First-principles data

At the DFT (r2SCAN) level, O_i in low-density a-InGaZnO4 (ρ = 5.53 g/cm³) (charge -1, with O bonded to Zn at 1.92 Å, Ga at 2.03 Å, In at 2.62 Å) (remark: a learned potential made the glass) shows a QTAIM charge of that O atom of -0.83 e.